Computed values

DFT-PBEsol gives ordered HgSe0.8Te0.2 in I-4m2, tetragonal (under uniaxial strain of +0.5% in the [100] direction) a cell volume per atom of 30.1 Å3/atom.